Calculated properties

When Cr incorporated on the Al sublattice in A15 AlV$_3$ (1 in 8) is calculated with r²SCAN, the substitutional energy is 0.56 eV.